compound  symmetry  functional  calculated energy gap [eV]
ScMoO₄  C2/m  DD-RSH-CAM with spin-orbit coupling  2.29
SrCo₄O₈  R3̄m  HSE06 hybrid DFT  2.03